Simulation summary

ZrSn₃S₈ in C2/m, +1% uniaxial strain parallel to [010]
functional: PBE+D3(BJ)
volume: 22.5 Å³/atom

Cd2Zn6S7Se in P3m1, -1.6% biaxial strain in the (0001) plane
functional: PET-OMAD-S (machine-learned potential)
volume: 20.5 Å³/atom

Sr₂RuNbO₆ in C2/m, (001) biaxial strain, ε = -0.8%
functional: DFT (PBEsol)
volume: 12.3 Å³/atom

Mg₄ZrTiO₈ in C2/m, +4.5% uniaxial strain parallel to [001]
functional: DFT (PBEsol)
volume: 11.4 Å³/atom